| formula | symmetry | functional | elastic Debye temperature [K] |
|---|---|---|---|
| Ba2SrTi3O9 | P3m1 | PBE | 390.4 |